Within r2SCAN+rVV10, the band of the O-H stretch of hydrogen-bonded OH bonded to Si (the higher in wavenumber of 2 such; one mode per cell) at the reacting site after the step O-H* + HfCl4 → O-HfCl3* + HCl on α-quartz SiO2(10-10) with 7.6 vicinal silanols per nm² (1.3 nm² cell) (remark: not checked against measurements; the product may have lower forms) is found to have an infrared intensity (per cell, field normal to the surface) of 0.6 km/mol.